DFT results

Formula & Space group & Functional & Mixing enthalpy with respect to P2/m Li2LuBiTe4 and P2/m Ag2LuBiTe4 [meV/atom] \\
\hline
LiAgLuBiTe4 & P2/m & r²SCAN & -11.79 \\